Calculated properties

Calculations on substitutional S on the Ru site of the Σ9(221)[11̄0] symmetric tilt grain boundary in CsCl-type RuAl (segregant areal density 1.25 nm^-2) with r²SCAN yield a shortest S-Ru distance of 2.30 Å, a shortest S-Al distance of 2.38 Å, a Bader charge of the S solute of -1.13 e and an expansion normal to the boundary, relative to the clean one of 0.07 Å.